compound; space group; functional; remark; ΔHf [eV per atom]
MgCdZn4O6; Cm; r²SCAN; doubtful: it includes the strain energy of another functional's geometry; -1.7